Calculated properties

We ran transition-state theory on ωB97M-V//r²SCAN+rVV10 on the etch step (*O)3Si(OH) + HF(g) + H2O(g) → (*O)3SiF + H2O(g) + H2O(g) (HF replacing OH, with H2O as the proton's relay) on a-SiO₂ with 4.1 OH/nm² (at a site where one Si atom starts bonded to O at 1.59, O at 1.61, O at 1.64, O at 1.65 Å, 1.45 nm² cell) (remark: r2SCAN+rVV10 missed its lab check on barriers; one patch of a glass that a learned potential made; one site of one small amorphous model; the surface is metastable, as it has a lower form) and found that its lg(k/s⁻¹) at 25 °C, reactant already adsorbed is -8.4, its lg(k/s⁻¹) at 250 °C, reactant already adsorbed is 0.2 and its lg(k/s⁻¹) at 600 °C, reactant already adsorbed is 4.8.
When the reaction H* + H* → H2(g) (recombinative desorption) at neighbouring atoms of two dimers in one row (Si-H and Si-H) on hydrogen-terminated Si(001)-2×1 surface with one germanium atom just beneath the reaction site (2.36 nm² cell) is calculated with transition-state theory on rev-vdW-DF2//r²SCAN+rVV10 (remark: r2SCAN+rVV10 missed its lab check on barriers), the log10 k (k in s⁻¹) at 400 °C is -1.1, the log10 k (k in s⁻¹) at 600 °C is 2.4, the log10 k (k in s⁻¹) at 800 °C is 4.6 and the log10 k (k in s⁻¹) at 1000 °C is 6.2.
When the reaction SiH2Cl2(g) → SiHCl2* + H* (dissociative adsorption) at the two atoms of one dimer (bare Si and bare Si) on Br/Si(001)-(2×1), Br-covered everywhere but the reaction site (2.36 nm² cell) is calculated with transition-state theory on HSE06-D3(BJ)//r²SCAN+rVV10 with a ωB97M-V cluster correction (remark: r2SCAN+rVV10 missed its lab check on barriers), the common logarithm of the rate constant in s⁻¹ for the adsorbed reactant to cross the barrier at 800 °C is 9.6 and the common logarithm of the rate constant in s⁻¹ for the adsorbed reactant to cross the barrier at 1000 °C is 10.0.